DFT results

Compound  Space group  System  Theory  Remark  Result
zinc-blende Si0.5Ge0.5  F-43m  substitutional vanadium on the Si site, an ordered alloy, charge -1, spin 1, about Td symmetry, nucleus: Ge with 3 Si at 2.38 to 2.39 Å and 1 V at 2.47 Å, 2.47 Å from the atom with the most spin, mean of 4 alike  PBEsol on HSE06 geometries  -  net spin on the atom (in its Voronoi cell) -0.013 electrons
InAlP2(P-4m2):O_P 1.56%, 3.4×10²⁰ cm⁻³  -  ordered alloy phase, periodic dopants in the neutral charge state, undoped r2SCAN lattice vectors, spin-orbit effects omitted  r²SCAN  not checked against measurements  shift of the valence band edge on doping (aligned at the host's cores) -0.019 eV; spectral weight kept by the valence band edge 95 %; share of the valence band edge on O 0.2 %; spin splitting of the valence band edge (minority minus majority) 0.004 eV; shift of the conduction band edge on doping (aligned at the host's cores) 0.040 eV; spectral weight kept by the conduction band edge 95 %
wurtzite aluminum nitride  -  substitutional Ag on the Al site (Ag_Al), charge +1, spin 3/2, about C3v symmetry, nucleus: Al with 4 N at 1.87 to 1.90 Å, 3.13 Å from the atom with the most spin, mean of 3 alike  r2SCAN on HSE06 geometries  the isotropic part lacks core polarization  isotropic ²⁷Al hyperfine coupling a -4.75 MHz; axial ²⁷Al hyperfine coupling b (A∥ = a + 2b) 0.42 MHz
hydroxylated monoclinic HfO2(-111), with 2.3 terminal OH and 2.3 bridging OH per nm²  -  band of the C-C stretch of CH3 bonded to C (mixed with the rock of CH3 bonded to C; skeletal bend at S bonded to C and two Hf; the higher in wavenumber of 2 such; one mode per cell) at the reacting site after the step OH* + EtSH → SEt* + H2O, 1.3 nm² cell  rev-vdW-DF2  not checked against measurements; the product may have lower forms  infrared intensity (per cell, field normal to the surface) 0.4 km/mol
aluminum (Al)  Fm-3m  vacancy-mediated Fe diffusion, substitutional on the Al site, paired with V_Al  RPBE on r2SCAN geometries  not checked against measurements  migration barrier (in all three dimensions) 1.17 eV; top of the highest hop in which the guest moves (above the lowest guest-vacancy pair) 1.17 eV; solute-vacancy binding energy (positive if they attract) -0.02 eV
fourth intermediate in the aqueous cleavage of the Si-O bond of Si(OSiH3)2F-OSiH3 (a cluster model of SiO2) by water  -  3 further explicit waters, in pure water, associative path; at this point: adduct  B3LYP-D4/C-PCM  -  Si-O distance (bond to the leaving group) 1.941 Å
an extra Ge atom in amorphous In2O3  -  charge +4, mean over cells  DD-PBE0 on r2SCAN geometries  not checked against measurements; a learned potential made the glass; a lower path may be missing  barrier to migrate 10 Å from its lowest site 3.27 eV
gas-phase dissociative ionization e⁻ + SbMe2(NiPr2) → SbMe(NiPr2)⁺ + CH3 + 2 e⁻  -  -  B2GP-PLYP-D3(BJ)//ωB97X-D3(BJ)  not checked against measurements  thermochemical threshold energy at 0 K 8.42 eV
hafnium silicate (HfSiO4)  I41/amd  B–vacancy defect pair (B_Si–V_O), charge 0, Cs symmetry, local vibrational mode: the 2nd highest of 2  PBEsol at r2SCAN's lattice  its lab check passed, but had no case like this; may lie within the host's longitudinal optical band  harmonic wavenumber 1120 cm-1
CHCHCCC* on Co/Si-terminated CoSi2(110)  -  -  RPBE//rev-vdW-DF2  the same calculation in rev-vdW-DF2 missed its lab check  formation energy (against CH4(g) and H2(g)) 7.79 eV
FE Hf0.5Zr0.5O2(111) (Pca2_1) between (111)-oriented rhodium plates with no voltage across them  -  6 cation planes thick, ordered alloy, fcc Rh strained to fit the film, abrupt single-domain model, polarization counted from cubic fluorite, polarized from bottom to top, with one O vacancy just above cation plane 1 from the bottom (by its place in the cubic fluorite), on a site that is threefold in the bulk, one per 45 Å², neutral cell  r2SCAN+rVV10  not checked against measurements; the vacancy moved to another sort of site, and these values are for that one  vacancy formation energy (relative to O2 at 0 K, uncorrected) 3.20 eV; number of electrons that the defect gives the bottom electrode's own atoms (Bader) 0.88; number of electrons that the defect gives the top electrode's own atoms (Bader) 0.02
atomic P on the Rh(100) surface  -  1.7 P atoms/nm², most stable site  rev-vdW-DF2  this method missed its lab check on pure metals  adsorption energy (P taken from gaseous PH3 minus 3/2 H2, negative if exothermic) -2.99 eV
rutile TiO2  P42/mnm  W on Ti's site, net spin 0 μB at charge +2 and 1 μB at charge +1  HISS  depends on the cell's size; the host also self-traps holes; from an extrapolated curve; such barriers missed their lab check, and real ones can be far lower  Marcus capture barrier (hole capture at charge +1) 1.15 eV
a single W adatom on Ru(0001) with a quarter monolayer of N  -  -  GGA-PBEsol  the same calculation in r2SCAN+rVV10 missed its lab check on metal adatoms; the added element's arrangement is assumed  adsorption energy from the free atom (negative if bound) -7.082 eV
reactant complex of the gas-phase ligand exchange MoH2(EtCp)2 + AlH3 → MoH3(EtCp) + AlH2(EtCp)  -  calculated as a singlet  ωB97X-D3(BJ)  -  H-Al Mayer bond order (longer additional bond between the two reactants) 0.14; total Hirshfeld charge on the first reactant's atoms 0.41 e
bulk MgF2  P42/mnm  etch reaction MgF2(s) + iPrOH(g) → MgF(OiPr)(g) + HF(g)  r2SCAN+rVV10  -  overall reaction energy per atom removed 5.03 eV
gaseous Se(NHMe)(NEtMe)  -  name: (ethylmethylamido)(methylamido)selenium  ωB97M-V//ωB97X-D3(BJ)  the ion is at best metastable  Se 4p share of the extra electron's orbital in the fragmented anion 76 %; N 2p share of the extra electron's orbital in the fragmented anion 16 %; root-mean-square radius of the extra electron's orbital in the fragmented anion 1.8 Å
half-cell reaction [TiF6]²⁻(aq) + e⁻ ⇌ [TiF6]³⁻(aq)  -  -  PBE0-D3(BJ)/SMD//B3LYP-D4 with no outer waters and a literature proton hydration energy  the same calculation in ωB97M-V/SMD missed its lab check; the method's mean absolute error on like measurements is 0.38 V  standard reduction potential vs SHE -1.81 V
single interstitial W atom in a-GeS2  -  charge q = +3, EF − E_VBM = Eg/2, mean of the per-cell minimum-energy sites  HSE06 on r2SCAN geometries  not checked against measurements; a learned potential made the glass; charge or spin leaves the guest in some cells; the guest binds to a flaw of the glass in some cells  solution energy (against a free W atom) -4.76 eV
GaN(0001) at θ(F) = 0.75 ML with respect to top-layer Ga  -  ligand transfer F* + Si(CH3)4 → CH3* + SiF(CH3)3, which hands CH3 to a top Ga atom (originally bonded to 3 N and 3 F), surface area of 1.40 nm² per cell  r2SCAN+rVV10  the polar slab has an unscreened field  zero-point correction to the activation barrier (from the adsorbed state) -0.01 eV; zero-point correction to the transition-state energy (relative to the separated reactants) 0.01 eV; zero-point correction to the adsorption energy before reaction 0.02 eV
Ti2CN  I41/amd  substitutional Ga on the Ti site (Ga_Ti), alloy with ordered site occupancies  optB86b-vdW on r2SCAN geometries  not checked against measurements  solution energy (against bulk Ga and bulk Ti) 4.70 eV
third transition state (TS3) on the pathway in which NH2O⁻ attacks GeH(OH)2-SiH3 (a cluster representing SiGe) in water and cleaves its Ge–Si bond  -  3 further explicit waters, etchant at 1 mol/L, associative path; at this point: H transfer  ωB97M-V/SMD//B3LYP-D4  -  intrinsic atomic orbital charge on the central Ge 1.45 e; intrinsic atomic orbital charge on the leaving Si -0.02 e
4H-silicon carbide  -  Mg–F defect pair (Mg_Si–F_i), at the k site of Si, total magnetic moment 2 μ_B for q = +1 and 1 μ_B for q = 0  HSE  the spin is unsure  mass-weighted displacement ΔQ between the charge states (+1/0) 2.08 amu^½ Å; largest displacement of an atom between the charge states (+1/0) 0.42 Å
Hf0.5Zr0.5O2:(Ca,W) in the polar Pca2₁ phase, on 3.12% and 3.12% of cation sites respectively  -  0 GPa, one Hf15Zr15CaWO64 quasirandom supercell, spatially uniform +P to −P switching, cross-plane oxygen motion through Pbcm  DFT-LDA  not checked against measurements  switching barrier 144.4 meV per formula unit; energy of the reversed state relative to the start, with the dopants left in place 1.0 meV per formula unit; spontaneous polarization (half the charge switched along c) 67.1 μC/cm²